Calculated properties

aqueous [SnF4(OH)2]²⁻ ion, singlet with an octahedral ligand arrangement / ωB97M-V/SMD//B3LYP-D4 with no outer waters / lowest Wiberg bond order from Sn to F 0.42 / highest Wiberg bond order from Sn to F 0.44 / Wiberg bond order from Sn to hydroxide 0.56